{"compound": "isolated Zn atom adsorbed at the B-type ledge of Ir(111) (triangular microfacet geometry)", "method": "RPBE", "remark": "the same calculation in r2SCAN+rVV10 missed its lab check on metal adatoms", "adsorption energy at the base of the step, with respect to an isolated atom (negative means binding) [eV]": -1.778}
{"compound": "interstitial H near the interfaces of the Si(110)/SiO2/HfO2 stack", "system": "1.2 Å into the Si from interface 1, the upper (110) face of Si against SiO2, bonded to 1 O at charge +1, bonded to 1 Si at charge -1", "method": "TASK", "remark": "one site in one model; a metastable level in HSE06; its depth differs with its charge; the same calculation in HSE06 missed its lab check", "energy of the +1/0 charge transition level above the valence-band maximum of silicon [eV]": 0.71, "energy of the 0/-1 charge transition level above the valence-band maximum of silicon [eV]": 0.74}